{"compound": "thermal ALD of Mo on Mo(111) using bis(ethylbenzene)molybdenum followed by H₂", "system": "doses: 10 Pa for 2 s then 100 Pa for 10 s, with 5 s purges, PhEt: ethylbenzene", "method": "a mean-field microkinetic model on rev-vdW-DF2 (worse than guessing on published processes)", "remark": "this model missed its lab check; the precursor already loosens a ligand as it lands; the model has no sink for the precursor's carbon, so any that stays limits growth; by-products leave only because the model's crowding weakens their binding; unlimited, CVD-like growth from an endless supply of gas, with solid MoC favoured; not yet steady", "net Mo atom uptake per ALD cycle at 200 °C [atoms/nm²]": 12}